DFT results

A top Zn atom (originally bonded to 3 O) carrying 2 OCH3 (the surface has 2 H on its O atoms) on pristine wurtzite ZnO(10-10) (1.34 nm² supercell) was studied in r2SCAN+rVV10, where its Bader atomic charge of Zn equals 1.32 e, its total Bader charge on the ligands equals -1.31 e, its outward displacement of the Zn atom equals 0.37 Å, its shortest Zn–surface bond length equals 1.95 Å and its number of unbroken bonds between the Zn atom and the surface equals 2.